Simulation summary

LAK on r2SCAN geometries gives an O atom (bonded to 1 In and 2 Ga; 3.31 Å from the defect) at interstitial H (charge -1; as a hydroxyl; nearest metals Ga at 2.3 Å, Ga at 2.6 Å, In at 2.9 Å, Ga at 2.9 Å and Zn at 3.0 Å) in amorphous InGaZnO4 (cooled at 270 K/ps) (remark: such values missed their lab check; a learned potential made the glass; metals trap two of the electrons, and in HSE06 such forms are almost never as stable as charge +1; includes a lasting rearrangement of the glass) an oxygen-17 quadrupolar coupling C_Q of 5.45 MHz.